{"formula": "Sr2MoWO8", "sg": "I-4m2", "xc": "hybrid DFT (HSE06)", "density [g/cm³]": 4.740, "mean distance to the nearest neighbour [Å]": 1.897, "lattice constant a [Å]": 7.709, "lattice constant c [Å]": 6.874, "mean distance from W to its 4 nearest neighbours [Å]": 1.778, "mean distance from Mo to its 4 nearest neighbours [Å]": 1.758}
{"formula": "Ag4Cu", "sg": "R-3m, rhombohedral", "case": "(0001) facet, 11.4 Å film", "xc": "DFT (LDA)", "computed band gap [eV]": 0.00}
{"formula": "Nb2WMoSe8", "sg": "P-6m2, hexagonal", "case": "F_{i}^{×}, 36-atom cell, from the pure elements", "xc": "rVV10", "formation energy [eV]": -1.19}
{"formula": "Zn5SeTe4", "sg": "Cm", "xc": "DFT (r2SCAN)", "hole mass (harmonic mean over directions) [m_e]": 0.252}
{"formula": "Ba2UCoO6", "sg": "Fm-3m, cubic", "xc": "HSEsol", "largest spin moment on one atom [μB]": 2.635}
{"formula": "Ta3NiS6", "sg": "P6322, hexagonal", "xc": "PBEsol+DMFT", "largest lasting moment of a d shell in the paramagnet [μB]": 0.592, "largest instantaneous moment of a d shell [μB]": 1.101}
{"formula": "InGa6P7", "sg": "Imm2, orthorhombic", "xc": "hybrid DFT (HSE06)", "computed widest gap near the Fermi level [eV]": 2.167, "computed gap between filled and empty levels [eV]": 2.167}
{"formula": "SnTe3", "sg": "P4/mmm, tetragonal", "case": "Bi_{Sn}, 1 in 8", "xc": "DFT-PBEsol", "remark": "doubtful", "substitution energy [eV]": 0.31}